* Sb2O2BrI (space group P4mm), atomically thin sheet, 2 layers thick: PBE+D3(BJ) (remark: doubtful) electron affinity 5.35 eV
* Ge5Si2C (11-20) surface (space group P3m1), slab thickness = 9.4 Å: DFT-PBE electron affinity 4.31 eV
* Al2B2N3P (0 1 0) surface (space group Cm), slab thickness = 5.4 Å: DFT-PBEsol electron affinity 3.09 eV
* TiZr2HfSe8 (space group P2/m), atomically thin sheet, 1-layer slab: rev-vdW-DF2 electron affinity 5.47 eV
* GeSi3 (0 1 0) surface (space group Imm2), 19.2 Å film with H-terminated surfaces: DFT-PBEsol electron affinity 3.91 eV
* Sb2Cl3I3 (space group P31m), sheet, 1 layer: PBE+D3(BJ) (remark: doubtful) electron affinity 4.51 eV
* Al3In3P3Sb2As (10-10) surface (space group P31m), slab thickness = 18.9 Å: DFT (LDA) electron affinity 4.25 eV
* TiO2 (0 1 0) surface (space group Pnma), slab thickness = 7.5 Å: DFT-PBE electron affinity 4.46 eV; vs experimental value: TiO2 (phase not stated): electron affinity 4.1 eV
* InGa2Sb2As (space group P3m1), (11-20) surface, 4.3 Å film: DFT-PBE electron affinity 3.52 eV
* AlNaSi (1 0 0) surface (space group P4/nmm), slab thickness = 4.1 Å: DFT (LDA) electron affinity 3.08 eV
* zinc-blende GaAs (1 1 0) surface, slab thickness = 10.0 Å: HSE03 electron affinity 4.05 eV; vs experimental value: electron affinity 4.05 eV (single crystal, (110) face, cleaved surface)
* zinc-blende InSb (1 1 0) surface, slab thickness = 11.5 Å: DFT-HSE06 electron affinity 3.69 eV; vs experimental value: electron affinity 4.59 eV (single crystal, (110) face, photoelectric threshold minus gap)
* Cd5SeTe4 (0 1 0) surface (space group R3m), slab thickness = 6.9 Å: DFT-PBEsol electron affinity 3.94 eV
* MnNa2Cl4 (0 1 0) surface (space group Pbam), slab thickness = 18.1 Å: DFT-PBE electron affinity 3.37 eV
* In2SeS (space group P6_3mc), atomically thin sheet, 3 layers thick: rVV10 (remark: doubtful) electron affinity 5.51 eV
* β-SiC (1 1 0) surface, 4.6 Å film with H-terminated surfaces: HSE06@PBE electron affinity 2.14 eV
* B4N3P (space group Cm), (010) surface, 6.8 Å film: LAK electron affinity 4.08 eV
* Zn5S3SeTe (1 0 0) surface (space group Imm2), slab thickness = 6.0 Å: DFT-PBE electron affinity 3.77 eV
* 2H-Ge (11-20) surface, 4.0 Å film with H-terminated surfaces: DFT-PBE electron affinity 2.40 eV
* wurtzite ZnS (10-10) surface (space group P6_3mc), slab thickness = 9.8 Å: DFT-r2SCAN electron affinity 3.38 eV; vs experimental value: ZnS (phase not stated): electron affinity 4 eV
* Zn4Se2TeS (1 0 0) surface (space group I-42m), slab thickness = 11.4 Å: DFT-PBEsol electron affinity 4.15 eV
* Mo2WS6 (space group Cm), atomically thin sheet, 1-layer slab: HSE06@PBE electron affinity 3.75 eV
* MgCdSSe (11-20) surface (space group P3m1), slab thickness = 6.3 Å: HSE06@PBE electron affinity 3.44 eV
* WSSe (space group P3m1), sheet, 1 layer: HSE06@PBE (remark: doubtful) electron affinity 3.65 eV